Simulation summary

When a two-dimensional structure of Sn2SiS6 is calculated with PBE, the calculated minimum direct band gap is 1.437 eV.